| Compound | Case | Functional | Remark | Result |
|---|---|---|---|---|
| Ga-Zn-O in the amorphous phase (Ga:Zn at. ratio 1:5) | O atom (neighbours Zn at 1.89 Å (which has 4 O), Zn at 1.96 Å (4 O), Zn at 1.99 Å (4 O), Zn at 2.00 Å (4 O)), pristine, quenched model 1, 1 eV broadening, energies calibrated against the measured ZnO peak | LAK with a full core hole on r2SCAN geometries | such values missed their lab check; a learned potential made the glass | O K-edge onset energy (σ = 0.25 Mb) 532.33 eV; normalized first moment of the O K-edge XAS spectrum over 528–548 eV 538.60 eV; oxygen K-edge absorption peak energy (1st of 2 peaks) 534.3 eV; O K-edge XAS peak position (peak 2 of 2) 543.6 eV |
| amorphous InGaZnO4 of low density (5.24 g/cm³) | O atom (neighbours Ga at 1.90 Å (which has 4 O), Ga at 1.95 Å (4 O), Zn at 2.11 Å (4 O), In at 2.27 Å (6 O)), defect-free, quenched sample 6, 1 eV broadening, energy scale calibrated to ZnO's measured peak | r2SCAN with half a core hole | such values missed their lab check; a learned potential made the glass | O K-edge onset energy (σ = 0.25 Mb) 532.82 eV; normalized first moment of the O K-edge XAS spectrum over 528–548 eV 538.70 eV; O K-edge absorption peak energy (single peak) 536.8 eV |
| amorphous In-Zn oxide (In:Zn = 5:1) | O atom (neighbours In at 2.22 Å (which has 6 O), In at 2.22 Å (5 O), In at 2.25 Å (6 O), In at 2.29 Å (5 O); 2.43 Å from the defect) at an O vacancy (charge +2; the missing O was bonded to 3 In; nearest metals In at 2.3 Å, In at 2.4 Å, In at 2.4 Å, In at 3.2 Å and In at 3.5 Å), 1 eV broadening, energy scale calibrated to ZnO's measured peak | LAK with a full core hole on r2SCAN geometries | such values missed their lab check; a learned potential made the glass | O K-edge onset energy (σ = 0.25 Mb) 531.17 eV; normalized first moment of the O K-edge XAS spectrum over 528–548 eV 538.20 eV; oxygen K-edge absorption peak energy (1st of 3 peaks) 532.5 eV; O K-edge XAS peak position (peak 2 of 3) 538.6 eV; photon energy at the 3rd of 3 O K-edge absorption maxima 540.7 eV |
| Ga-Zn-O in the amorphous phase (Ga:Zn at. ratio 1:2) | O atom (neighbours Ga at 1.86 Å (which has 4 O), Ga at 1.88 Å (5 O), Zn at 1.96 Å (4 O)), pristine, quenched model 5, 1 eV broadening, energies calibrated against the measured ZnO peak | LAK with a full core hole on r2SCAN geometries | such values missed their lab check; a learned potential made the glass | O K-edge onset energy (σ = 0.25 Mb) 532.47 eV; normalized first moment of the O K-edge XAS spectrum over 528–548 eV 538.89 eV; oxygen K-edge absorption peak energy (1st of 2 peaks) 534.5 eV; O K-edge XAS peak position (peak 2 of 2) 541.3 eV |
| In-Ga-O in the amorphous phase (In:Ga at. ratio 1:2) | O atom (neighbours Ga at 1.87 Å (which has 4 O), Ga at 1.95 Å (6 O), In at 2.14 Å (5 O)), pristine, quenched model 7, 1 eV broadening, energies calibrated against the measured ZnO peak | r2SCAN with a full core hole | such values missed their lab check; a learned potential made the glass | O K-edge onset energy (σ = 0.25 Mb) 532.05 eV; normalized first moment of the O K-edge XAS spectrum over 528–548 eV 538.70 eV; oxygen K-edge absorption peak energy (1st of 3 peaks) 534.2 eV; O K-edge XAS peak position (peak 2 of 3) 538.1 eV; photon energy at the 3rd of 3 O K-edge absorption maxima 543.0 eV |
| Ga-Zn-O in the amorphous phase (Ga:Zn at. ratio 2:1) | O atom (neighbours Ga at 1.82 Å (which has 4 O), Ga at 1.92 Å (5 O), Ga at 1.94 Å (4 O); 2.7 Å from the defect) at an O vacancy (charge 0; the missing O was bonded to 2 Ga and 1 Zn; nearest metals Zn at 1.5 Å, Ga at 1.6 Å, Ga at 1.8 Å, Ga at 3.1 Å and Ga at 3.3 Å), 1 eV broadening, energies calibrated against the measured ZnO peak | r2SCAN with a full core hole | such values missed their lab check; a learned potential made the glass | O K-edge onset energy (σ = 0.25 Mb) 532.71 eV; normalized first moment of the O K-edge XAS spectrum over 528–548 eV 538.84 eV; oxygen K-edge absorption peak energy (1st of 2 peaks) 535.4 eV; O K-edge XAS peak position (peak 2 of 2) 540.1 eV |
| Ga-Zn-O in the amorphous phase (Ga:Zn at. ratio 5:1) | O atom (neighbours Ga at 1.82 Å (which has 4 O), Ga at 1.86 Å (4 O), Zn at 2.03 Å (4 O)), pristine, quenched model 8, 1 eV broadening, energies calibrated against the measured ZnO peak | LAK with a full core hole on r2SCAN geometries | such values missed their lab check; a learned potential made the glass | O K-edge onset energy (σ = 0.25 Mb) 532.49 eV; normalized first moment of the O K-edge XAS spectrum over 528–548 eV 538.58 eV; oxygen K-edge absorption peak energy (1st of 4 peaks) 533.8 eV; O K-edge XAS peak position (peak 2 of 4) 536.2 eV; photon energy at the 3rd of 4 O K-edge absorption maxima 539.4 eV; 4th peak energy in O K-XANES (of 4 peaks) 546.6 eV |
| amorphous indium gallium zinc oxide with an atomic ratio of In:Ga:Zn = 2:1:3 | O atom (neighbours In at 2.09 Å (which has 6 O), In at 2.13 Å (6 O), In at 2.28 Å (6 O), Zn at 2.32 Å (4 O)), pristine, quenched model 6, 1 eV broadening, energies calibrated against the measured ZnO peak | r2SCAN with a full core hole | such values missed their lab check; a learned potential made the glass | O K-edge onset energy (σ = 0.25 Mb) 531.38 eV; normalized first moment of the O K-edge XAS spectrum over 528–548 eV 537.99 eV; oxygen K-edge absorption peak energy (1st of 2 peaks) 533.2 eV; O K-edge XAS peak position (peak 2 of 2) 537.9 eV |
| amorphous In-Ga-Zn oxide (In:Ga:Zn = 2:3:1) | O atom (neighbours Ga at 1.91 Å (which has 4 O), Zn at 2.08 Å (4 O), In at 2.25 Å (5 O), In at 2.31 Å (5 O); 2.26 Å from the defect) at an O vacancy (charge +2; the missing O was bonded to 1 In and 2 Ga; nearest metals In at 2.2 Å, Ga at 2.2 Å, Ga at 2.3 Å, In at 3.4 Å and Zn at 3.4 Å), 1 eV broadening, energy scale calibrated to ZnO's measured peak | LAK with a full core hole on r2SCAN geometries | such values missed their lab check; a learned potential made the glass | O K-edge onset energy (σ = 0.25 Mb) 531.76 eV; normalized first moment of the O K-edge XAS spectrum over 528–548 eV 538.17 eV; oxygen K-edge absorption peak energy (1st of 2 peaks) 534.4 eV; O K-edge XAS peak position (peak 2 of 2) 538.1 eV |
| In-Ga-O in the amorphous phase (In:Ga at. ratio 3:1) | O atom (neighbours Ga at 1.86 Å (which has 5 O), In at 2.15 Å (6 O), In at 2.15 Å (6 O), In at 2.27 Å (6 O)), pristine, quenched model 6, 1 eV broadening, energies calibrated against the measured ZnO peak | LAK with a full core hole on r2SCAN geometries | such values missed their lab check; a learned potential made the glass | O K-edge onset energy (σ = 0.25 Mb) 532.17 eV; normalized first moment of the O K-edge XAS spectrum over 528–548 eV 538.88 eV; oxygen K-edge absorption peak energy (1st of 3 peaks) 534.2 eV; O K-edge XAS peak position (peak 2 of 3) 540.5 eV; photon energy at the 3rd of 3 O K-edge absorption maxima 542.5 eV |
| Ga-Zn-O in the amorphous phase (Ga:Zn at. ratio 1:1) | O atom (of a hydroxyl; neighbours Zn at 1.91 Å (which has 4 O), Zn at 1.99 Å (4 O), Ga at 2.35 Å (5 O); H at 0.993 Å; 0.99 Å from the defect) at interstitial H (charge +1; as a hydroxyl; nearest metals Zn at 2.2 Å, Zn at 2.5 Å, Ga at 2.7 Å, Zn at 2.7 Å and Ga at 2.8 Å), 1 eV broadening, energies calibrated against the measured ZnO peak | r2SCAN with half a core hole | such values missed their lab check; a learned potential made the glass; includes a lasting rearrangement of the glass | O K-edge onset energy (σ = 0.25 Mb) 533.49 eV; normalized first moment of the O K-edge XAS spectrum over 528–548 eV 540.36 eV; O K-edge absorption peak energy (single peak) 541.3 eV |
| amorphous indium gallium zinc oxide with an atomic ratio of In:Ga:Zn = 3:2:1 | O atom (neighbours Ga at 1.88 Å (which has 6 O), In at 2.19 Å (6 O), In at 2.20 Å (6 O)), pristine, quenched model 5, 1 eV broadening, energies calibrated against the measured ZnO peak | r2SCAN with half a core hole | such values missed their lab check; a learned potential made the glass | O K-edge onset energy (σ = 0.25 Mb) 531.49 eV; normalized first moment of the O K-edge XAS spectrum over 528–548 eV 538.55 eV; oxygen K-edge absorption peak energy (1st of 3 peaks) 533.8 eV; O K-edge XAS peak position (peak 2 of 3) 536.6 eV; photon energy at the 3rd of 3 O K-edge absorption maxima 540.4 eV |